With r2SCAN meta-GGA, we obtain for the Bi3 Co1 Ni2 O8(100) surface in #26 (remark: may be polar) a surface energy of 0.74 J/m². Calculations on BaSrZr2O6 in Pmn21 with r2SCAN meta-GGA yield a formation enthalpy of -3.58 eV atom⁻¹.